Computed values

r2SCAN+rVV10 run on Na4LiPa3Se8 [R-3m] finished: m(Pa) = 1.11 μB
r2SCAN+rVV10 run on LiSc₃Br₈ [R3̄m] finished: m(Sc) = 0.44 μB
r2SCAN+U run on Mg(VO)₂(PO₄)₂·4H₂O [I4/m] finished: m(V) = 0.71 μB
DFT (r2SCAN) run on V₆MoRu₅ [Cmmm] finished: m(Mo) = -0.33 μB
DFT (r2SCAN) run on Sr₂MgReO₆ [C2/m] finished: m(Re) = 0.47 μB
r2SCAN+U run on Rb2MgCrF6 [I4/mmm] finished: m(Cr) = 3.15 μB
r2SCAN+U run on Fr2RbVF6 [R-3m] finished: m(V) = 1.55 μB
DFT (r2SCAN) run on Ti₂MoCo₆Ni₃ [R3m] finished: m(Mo) = -0.36 μB, m(Ni) = 0.20 μB
DFT (r2SCAN) run on Ti12Sn3Bi [Pmmm] finished: m(Bi) = -0.04 μB
DFT (r2SCAN) run on MnFe2Co3 [P4/mmm] finished: m(Mn) = 3.34 μB, m(Fe) = 3.00 μB
DFT (r2SCAN) run on Ba₃In₂OsO₉ [Immm] finished: m(Os) = 0.89 μB
r2SCAN+U run on CsFeAsF₆ [C2] finished: m(Fe) = 3.35 μB
DFT (r2SCAN) run on Sc₆In₂O [Fm3̄m] finished: m(Sc) = 0.30 μB, m(In) = -0.06 μB
DFT (r2SCAN) run on CePd3Ga8 [R-3m] finished: m(Ce) = 0.95 μB
DFT (r2SCAN) run on Na₃Ce₂NpS₆ [C2/m] finished: m(Ce) = 1.02 μB, m(Np) = 3.62 μB
DFT (r2SCAN) run on Y₁₂Ni₆Pt [Im3̄] finished: m(Y) = 0.07 μB, m(Ni) = 0.09 μB, m(Pt) = 0.04 μB